1. ZnYCsSe3 (Cmcm, No. 63): DFT-r2SCAN frequency of the lowest Γ-point optical mode (negative values denote imaginary frequencies) 36.19 cm-1, average κL at 300 K 1.421 W/(m·K), orientation-averaged phonon thermal conductivity at 300 K for isotopically pure material 1.436 W/(m·K)
2. Ga2SSe2 (Imm2, No. 44), +2% biaxial strain in the (001) plane: DFT-r2SCAN calculated direct band gap 1.783 eV
3. Ga4HgP4Se (R3m, No. 160), +1.5% biaxial strain in the (0001) plane, other dimensions held: DFT-HSE06 average nearest-neighbor distance 2.403 Å, shortest bond length from Hg to its first coordination sphere 2.456 Å, first-shell Hg bond distance (max.) 2.679 Å
4. 8H-ZnS (P63mc), -2.4% biaxial strain in the (10-10) plane: r2SCAN+D3(BJ) E(ε) − E(0) 10.12 meV atom⁻¹, avg. in-plane stress (+ = tension) -3.539 GPa